Computed values

Compound & Space group & Theory & Result \\
\hline
trigonal CuNi$_{2}$Co$_{3}$Te$_{2}$ & P3m1 & r²SCAN & calculated band gap 0.00 eV \\
cubic VGaO$_{4}$ & I$\bar{4}$3d & r²SCAN & volume 18.9 Å³/atom \\
tetragonal La$_{2}$TeS$_{2}$ & I$\bar{4}$2d & r2SCAN+rVV10 & density 5.58 g/cm³; energy above competing phases 120 meV/atom; cohesive energy 5.65 eV/atom \\
Ti2ZnO & Cmcm & r²SCAN & bulk modulus 158 GPa \\
monoclinic Nb$_{3}$Se$_{8}$I$_{4}$ & P2/m & r2SCAN+rVV10 & mean surface energy of the equilibrium shape 0.18 J/m²; share of the equilibrium shape on its main form of face 36 %; flatness of the equilibrium shape 1.72; elongation of the equilibrium shape 1.46; sphericity of the equilibrium shape 0.84; formation energy of a 5 nm particle -0.587 eV per atom \\
monoclinic Nb$_{10}$O$_{23}$ & C2/m & r²SCAN & formation energy -2.85 eV/atom \\
tetragonal Be$_{2}$Ni$_{5}$Ta & P4/nmm & r²SCAN & volume 10.3 Å³/atom \\
rhombohedral Al$_{3}$GaLi$_{4}$O$_{8}$ & R$\bar{3}$m & r²SCAN & calculated band gap 6.21 eV \\
monoclinic Ti$_{24}$Rb$_{5}$Cl$_{29}$ & C2/m & r2SCAN+rVV10 & calculated band gap 0.00 eV \\
monoclinic Ta$_{2}$Cs$_{2}$Te$_{3}$S$_{3}$ & C2 & r2SCAN+rVV10 & volume 32.3 Å³/atom \\
Cu4Se5S & Pmmn & r²SCAN & bulk modulus 72 GPa \\
Ba6Sb(BO3)3 & I4/mcm & HSE06 & formation energy -2.64 eV/atom \\
tetragonal Ni$_{2}$Fe$_{3}$Sb$_{4}$ & P4$_{2}$/m & r²SCAN & net magnetic moment 0.00 μB/atom \\
monoclinic BiAlB$_{2}$O$_{6}$ & C2 & a fit to the RPA's screening (on r2SCAN's bands) & inverse range of the screening 1.36 Å⁻¹ \\
hexagonal Zr$_{2}$Sb & P6$_{3}$/mmc & r²SCAN & density 7.64 g/cm³; energy above competing phases 171 meV/atom; cohesive energy 5.20 eV/atom; states at Fermi level 1.07 per eV per atom \\
trigonal Mn$_{6}$Co$_{15}$Ag$_{7}$Ca$_{4}$O$_{42}$ & P3 & r2SCAN+U+rVV10 & bulk modulus 102 GPa \\